DFT results

crystal & symmetry & case & functional & remark & result & experiment \\
\hline
Co2Pt4Ni3 & C2/m & - & r2SCAN meta-GGA & - & magnetic moment per atom 0.88 μB/atom & - \\
intermetallic AgCu(100) & P4/nmm & 7.1 Å thin film & r2SCAN+SOC & - & mean density of states in a window of roughly ±0.2 eV centred on E_F 0.332 states/eV per atom & - \\
MgAl2O4 spinel & Fd-3m & Se substituting for O, 3.12% Se & HSE06 hybrid DFT & - & theoretical widest band gap in the vicinity of the Fermi level 5.312 eV; theoretical E_gap (HOMO-LUMO) 5.312 eV & - \\
La3MoO6 (lanthanum molybdenum oxide) & R-3 & neutral hydrogen interstitial defect (H_{i}), 40-atom host supercell & HSE06 hybrid DFT & not the ground state; doubtful: two programs disagree under PBEsol & net magnetic moment of the simulation cell (spin only) 11 Bohr magnetons & - \\
intermetallic La2Pd6In & P-3m1 & - & r2SCAN meta-GGA & doubtful & mean density of states in a window of roughly ±0.2 eV centred on E_F 0.329 states/eV per atom & - \\
In4Al2P3Sb3 & R3 & - & HSE06 hybrid DFT & - & mean density of states in a window of roughly ±0.4 eV centred on E_F 0.042 states/eV per atom & - \\
Zn2Ge3O8 & - & slab cut parallel to the (100) plane, approximately 10 Å thick, indexed in the ordered unit cell, with Mg on the outermost Zn sites & DFT-LDA & - & ionisation energy 5.58 eV & - \\
LaAgAl4Ge2 & R-3m & neutral Ge vacancy, 32-atom cell & rev-vdW-DF2 & - & mean density of states in a window of roughly ±0.4 eV centred on E_F 0.292 states/eV per atom & - \\
ZnIn2GeN4(100) & I-42m & 4.8 Å thin film & HISS & - & ionisation energy 6.56 eV & - \\
intermetallic Mg14InBi & P-6m2 & neutral magnesium-site vacancy (VMg) (next to 12 Mg), 48-atom cell, chemical potentials of the pure elements & DFT (PBEsol) & doubtful & formation energy 0.82 eV & - \\
intermetallic Y2Zn2Al & P4/mbm & - & BLYP & doubtful: it includes the strain energy of another functional's geometry & E_f -0.43 eV atom⁻¹ & - \\
intermetallic YZr5Zn6(001) & Immm & 7.1 Å thin film & r2SCAN meta-GGA & - & E_vac − E_F 4.14 eV & - \\
Ta5Al3 & Fmmm & - & r2SCAN meta-GGA & - & lattice parameter a 9.586 Å; b-axis length 9.595 Å; c-axis length 11.79 Å & - \\
Mg3V2O8 (magnesium vanadium oxide) & R-3m & - & HSE06 hybrid DFT & - & theoretical VBM–CBM gap 4.74 eV & Mg3V2O8 (Cmce): optical gap = 3.85 eV (fundamental absorption boundary, optical absorption) \\
Mn2Au3Al & P4mm & neutral Au vacancy (next to 5 Au and 5 Mn), 24-atom cell & r2SCAN meta-GGA & - & average outward breathing displacement of the defect's nearest neighbours -0.070 Å; maximum atomic displacement in the host lattice 0.107 Å & - \\
KSmTe2 (potassium samarium telluride) & R-3m & - & PET-OMat-S (machine-learned potential) & - & atomic volume 37.4 Å³ per atom & - \\